monoclinic HfO2 (P21/c), W on Hf's site, net spin 1 μB at charge +1 and 2 μB at charge 0 by HISS (remark: the host also self-traps holes; such values missed their lab check) -> FWHM at 0 K of the luminescence from hole capture by a centre of charge 0 0.56 eV
α-quartz silicon(IV) oxide (P3₂21, No. 154), C_O–Hᵢ complex, spin state with total moment 1 μB for defect charge 0 and 0 μB for defect charge -1 by DFT-r2SCAN (remark: such values missed their lab check) -> PL FWHM (0 K, electron capture, initial charge 0) 0.66 eV, FWHM at 0 K of the luminescence from hole capture by a centre of charge -1 0.68 eV
beta-Si3N4 (P63/m), Ta on Si's site, net spin 0 μB at charge -1 and 1 μB at charge -2 by DD-r2SCAN (remark: the spin is unsure; such values missed their lab check) -> FWHM at 0 K of the luminescence from hole capture by a centre of charge -2 0.53 eV
gallium mononitride, Cd_Ga center, spin state with total moment 1 μB for defect charge 0 and 0 μB for defect charge -1 by DFT-r2SCAN (remark: such values missed their lab check) -> PL FWHM (0 K, electron capture, initial charge 0) 0.30 eV